PBEsol run on Ta2SnSiC4 (P3m1), (1+1) SL finished: average volume per atom = 13.6 A^3/atom
MACE-MPA-0 (machine-learned potential) run on PdPtGeSi (Pc), (2+2) SL finished: GH = 50.62 GPa, Young's modulus (Voigt–Reuss–Hill average) = 135.8 GPa, νH = 0.342, speed of sound (longitudinal, polycrystalline) = 4.461 km s⁻¹, isotropic aggregate VS = 2.187 km s⁻¹, θD from elastic constants = 291.5 K
PBEsol run on Ba2AsPBr2 (Pc), (2+2) SL finished: mean separation ⟨d⟩ between arsenic and its 2 closest neighbors = 2.740 Å, mean separation ⟨d⟩ between phosphorus and its 2 closest neighbors = 2.706 Å
PBEsol run on Sn2Pb2S2SeTe (Pm), (2+2) SL finished: volumetric mass density = 6.767 g/cm^3, average nearest-neighbor distance ⟨dNN⟩ = 2.814 Å, unit-cell edge length a = 4.274 Å, cell length b = 4.212 Å, cell parameter along the c axis = 12.58 Å, β angle of the conventional unit cell = 91.05 degrees
PBEsol+D3(BJ) run on Bi2SSe2, sheet, two monolayers in the same orientation, selenium above bismuth finished: E_vac − E_VBM = 5.51 eV
SevenNet-l3i5 (machine-learned potential) run on Sn2Si3Ge3 (P21), 2 + 2 superlattice finished: GH = 26.19 GPa, Young's modulus (Voigt–Reuss–Hill average) = 68.73 GPa
MACE-MPA-0 (machine-learned potential) run on Ir4Pd3Au3 (Pmmm), (1+1) SL finished: E_f = 0.30 eV atom⁻¹
PBE+D3(BJ) run on platinum diselenide (PtSe2), sheet, 2L, θ = 0°, Se aligned over a deeper Se atom finished: adhesion energy between the two layers = 0.569 J m-2
r²SCAN run on NbWMo6 (Pmmm), 1 + 1 superlattice finished: density of states N(E) averaged over approximately EF ± 0.4 eV = 0.491 states/eV per atom
SevenNet-l3i5+D3(BJ) (machine-learned potential) run on Zr2SSe3 (P3m1) finished: elastic modulus C44 = 13.63 GPa, Γ-point frequency of the computational cell's topmost phonon branch = 337.7 cm⁻¹, νH = 0.270
PET-OMAD-S (machine-learned potential) run on W6ReMo (P2/m), (1+1) SL finished: B0 = 300 GPa
HSE06@PBE run on WSSe, sheet, bilayer, 180° twist, Se on top of S (remark: doubtful) finished: E_vac − E_VBM = 6.01 eV
PBE+D3(BJ) run on VTeSe, sheet, two layers, turned 180°, Se over a hollow (remark: doubtful) finished: density of states N(E) averaged over approximately EF ± 0.2 eV = 0.352 states/eV per atom, spin polarisation near the Fermi level = -30.34 %
r²SCAN run on HfSn3S8 (R-3m) finished: unit-cell edge length a = 7.381 Å, cell parameter along the c axis = 17.99 Å, volumetric mass density = 4.643 g/cm^3, average nearest-neighbor distance ⟨dNN⟩ = 2.567 Å, mean separation ⟨d⟩ between sulfur and its 3 closest neighbors = 2.574 Å
PBE run on PdPtAs4 (P-1), (1+1) SL finished: B0 = 81 GPa
PBE run on HfTiN (Cmmm), 1 + 1 superlattice finished: average volume per atom = 14.0 A^3/atom